Calculated properties

When Cd3Hg2STe4 (space group P1) is calculated with optB86b-vdW, the computed electronic gap between occupied and empty levels is 0.000 eV.